- Ga5P2As2Sb in C2: TM effective mass of electrons 0.07 m_e